Computed values

1. solid Mn2(C4H14NSi2)4 (C4H14NSi2 has SMILES C[SiH](C)[N-][SiH](C)C), molecular crystal, space group P-1, 1 formula unit per primitive cell: rev-vdW-DF2 (remark: the crystal's bond lengths may be wrong, to judge by measurements) lowest zone-centre optical phonon wavenumber 24 cm-1
2. solid Hf(C6H10NO2)2(OtBu)2 (C6H10NO2 has SMILES CC([O-])=CC(=O)N(C)C), molecular crystal, space group C2/c, 2 formula units per primitive cell, hypothetical packing copied from the Ti analogue: rev-vdW-DF2 lowest zone-centre optical phonon wavenumber 20 cm-1